Task: estimate the DFT-PBE result for CdHg3Te4 in P-43m.
Answer: magnetic moment 0.00 μB per atom

Task: estimate the DFT-r2SCAN result for the (01-11) Al2GaCu2 surface in P-3m1.
Answer: work function 4.24 eV

Q: What does VASP (PBE) give for 2.6 µm of 3C-AlN, doped to 1e16 cm⁻³?
A: The breakdown voltage is 774 V, the peak field at breakdown is 3.26 MV/cm, the log10 of the tunnelling current at breakdown is -10.3 A/cm² and the field at which electrons ionise 10⁴ times per cm is 24.6 MV/cm.

Q: What does DFT-HSE06 give for LuTlS2 in P6_3/mmc?
A: The calculated band gap is 1.72 eV.